Calculated properties

Q: What does DFT (PBEsol) give for Pt4NiHg (P4/mmm)?
A: The ρ is 19.19 g cm⁻³, the average distance from each atom to its closest neighbor is 2.682 angstrom, the length of lattice vector a is 2.805 angstrom, the lattice parameter c is 11.44 angstrom and the mean bond length between the Hg site and its 12 nearest neighbours is 2.872 angstrom.

Q: What does DFT (PBEsol) give for AuIn8 (I4/mmm)?
A: The length of lattice vector a is 9.814 angstrom, the lattice parameter c is 4.466 angstrom, the ρ is 8.613 g cm⁻³ and the average distance from each atom to its closest neighbor is 3.146 angstrom.

Q: What does PET-OMat-S (machine-learned potential) give for BaSrMg5Ag5 (Pmmm)?
A: The formation energy is -0.2 eV atom⁻¹.

Task: estimate the MS-PBEl result for Co4CuAl5 (P4/mmm) (remark: doubtful: it includes the strain energy of another functional's geometry).
Answer: formation energy -0.6 eV atom⁻¹

Q: What does DFT (r2SCAN) give for MgCoGaO4 (Imma)?
A: The formation energy is -2.1 eV atom⁻¹.

Q: What does DFT (r2SCAN) give for NbW2Ge2Si4 (Fmm2)?
A: The θD from elastic constants is 568.6 K.

Q: What does TM give for Zr3S2Se2Te2 (P3m1) (ordered P3m1 structure with 17% unlike-atom pairs)?
A: The density of electronic states g(E) within roughly 0.4 eV on either side of the Fermi level is 0.293 states/eV per atom.

Task: estimate the DFT (PBEsol) result for Ba2ULi2S5 (C2/m) (remark: without LO-TO splitting).
Answer: highest phonon wavenumber at q = 0 (without LO–TO splitting) 452 cm⁻¹

Q: What does optB86b-vdW give for rock-salt strontia (Fm-3m) ((110) in-plane biaxial strain of +2%)?
A: The calculated min. direct gap is 3.355 eV.
Experimentally, unstrained SrO (NaCl structure, Fm-3m) has a smallest direct gap of 5.79 eV (2 K, at X).

Q: What does mTASK give for Au2GeSe3 (Cmc2_1) ((100) in-plane biaxial strain of +1.5%)?
A: The calculated band gap is 1.6 eV.

Task: estimate the DFT (PBEsol) result for CdFe2O4 (cadmium ferrite) (Imma).
Answer: average volume per atom 11 A^3/atom

Q: What does rMS-RPBEl give for W2TiTa2C5 (R3m)?
A: The formation energy is -0.3 eV atom⁻¹.